crystal	space group	system	method	remark	result
Ca₂MoO₅	No. 5	(001)-plane biaxial strain: -2.25%, cell clamped out of plane	r2SCAN	-	strain energy per atom 8.983 meV atom⁻¹; average in-plane stress (tensile positive) -3.995 GPa
gold trichloride (AuCl₃)	No. 14	under 8 GPa	TASK	-	computed lowest direct bandgap 1.473 eV
HfMoS₆Ta	No. 146	-	PBEsol+DMFT	-	computed band gap 0.0 eV
HfLu₂O₆Sr	No. 148	(0001)-plane biaxial strain: -1%	HSE06	-	electron band mass 0.44 mₑ
Al₃AsN₂	No. 36	(001)-plane biaxial strain: +0.75%	PET-OMAD-S (machine-learned potential)	-	average volume per atom 14 Å^3/atom
AuO₈P₃	No. 12	-	DD-r2SCANH	-	computed lowest direct bandgap 6.682 eV; median ħω of optical transitions 15.73 eV
Hf₆PtSn	No. 148	-	r2SCAN	-	average volume per atom 20 Å^3/atom
SrPb2Te3	P-3m1	-	HSE06	-	computed band gap 1.7 eV
MgAgHg2Te4	Ama2	-	r2SCAN+SOC	-	electronic DOS in a window of about ±0.4 eV centered on the Fermi energy 0.427 states/eV per atom
N₂TeTi₂	No. 164	-	PBEsol	without LO-TO splitting	highest optical phonon frequency at Γ 583 1/cm
Cu₂K₂S₄Zr	No. 12	-	HSE06	-	average distance from the Zr site to its 6 nearest neighbors 2.602 angstrom
CuCo3Ni2	Amm2	-	PBEsol	-	density ρ 9.384 g/cm³; average nearest-neighbor distance 2.442 angstrom; cell parameter a 4.013 angstrom; b 2.462 angstrom; length of lattice vector c 12.81 angstrom; average distance from the Cu site to its 12 nearest neighbors 2.468 angstrom
Sc2MnTeO8	Cmmm	spins ferromagnetic	r2SCAN	-	magnetic moment per atom 0.2 μ_B/atom
Ag2TiSSe2	Cmc21	-	PET-OMAD-S (machine-learned potential)	-	ΔH_f -0.5 eV/atom
Co₈Ir₂NiRu	No. 5	-	PBEsol	-	average volume per atom 11 Å^3/atom
Pt3AuGa4	P4/mmm	-	PET-OMAD-S (machine-learned potential)	doubtful: it relaxed to a cell whose proportions differ from the given one's by over 8%	B_0 153 GPa
CuFe₂IO₆	No. 146	-	CHGNet 0.3.0 (machine-learned potential)	not the ground state	lowest zone-center optical phonon frequency (negative if imaginary) -106.6 1/cm
CdFO₂Sb	No. 11	+2% axial strain along [010] at fixed cross-section	rev-vdW-DF2	-	m_h* (harmonic average over directions) 1.012 mₑ; strain energy per atom 2.413 meV atom⁻¹; uniaxial stress σ (positive in tension) 2.778 GPa
CuNiO2	I4122	-	r2SCAN	-	cell parameter a 4.022 angstrom; length of lattice vector c 10.07 angstrom; density ρ 6.290 g/cm³; average nearest-neighbor distance 1.885 angstrom; smallest first-neighbour distance of oxygen 1.870 angstrom; longest O bond length in the first coordination shell 1.929 angstrom
xenon (Xe)	No. 225	-	PET-OMAD-S+D3(BJ) (machine-learned potential)	-	average volume per atom 55 Å^3/atom
Cu₂Mg₄Pd	No. 166	-	r2SCAN	-	electronic DOS in a window of about ±0.2 eV centered on the Fermi energy 0.346 states/eV per atom; VRH shear modulus G 31.58 GPa; polycrystalline Young's modulus (Hill) 81.72 GPa; single-crystal elastic constant C11 111.7 GPa; single-crystal elastic constant C12 55.53 GPa; single-crystal elastic constant C13 40.82 GPa
CGa₂V₆	No. 123	-	BEEF-vdW	-	electronic DOS in a window of about ±0.2 eV centered on the Fermi energy 0.762 states/eV per atom
Re₄Ti₅W	No. 123	under 4 GPa	r2SCAN	-	electronic DOS in a window of about ±0.2 eV centered on the Fermi energy 0.953 states/eV per atom; VRH shear modulus G 65.82 GPa; polycrystalline Young's modulus (Hill) 181.2 GPa; single-crystal elastic constant C11 353.8 GPa; single-crystal elastic constant C12 193.9 GPa; single-crystal elastic constant C13 197.3 GPa
Al₆Cu₃PtRu₂	No. 123	-	PET-OMat-S (machine-learned potential)	-	B_0 150 GPa
CdSe₃TeZn₃	No. 160	-	SOGGA	-	m_h* (harmonic average over directions) 0.192 mₑ
Cs3MoO3F3	R3	-	TM	-	computed band gap 4.2 eV
Ga₂In	No. 139	uniaxial strain ∥ [100]: +1%	HSEsol	doubtful: differences from other cells or methods may come from unequal k-meshes, smearings or other settings	average volume per atom 20 Å^3/atom
AlO₃Si	No. 162	-	SCAN	doubtful: it includes the strain energy of another functional's geometry	ΔH_f -3.0 eV/atom
CaMn3SiGe3O12	R-3	-	HSE06	not the ground state	density ρ 5.572 g/cm³; average nearest-neighbor distance 1.923 angstrom; cell parameter a 10.27 angstrom; length of lattice vector c 6.294 angstrom; average distance from the Mn site to its 4 nearest neighbors 2.117 angstrom
HNaTe	No. 11	-	PBEsol	-	VRH shear modulus G 4.71 GPa; polycrystalline Young's modulus (Hill) 12.88 GPa; isotropic Poisson ratio (VRH) 0.368; longitudinal sound velocity v_l (polycrystalline) 2.492 km/s; transverse acoustic velocity v_T in polycrystalline form 1.137 km/s
Cr₅Ni	No. 65	-	r2SCAN	doubtful: it includes the strain energy of another functional's geometry	ΔH_f 0.1 eV/atom
potassium lutetium sulfide (KLuS₂)	No. 166	-	CHGNet 0.3.0 (machine-learned potential)	-	VRH shear modulus G 16.82 GPa; polycrystalline Young's modulus (Hill) 44.21 GPa; single-crystal elastic constant C11 65.98 GPa; single-crystal elastic constant C12 26.23 GPa; single-crystal elastic constant C13 28.70 GPa; single-crystal elastic constant C33 57.98 GPa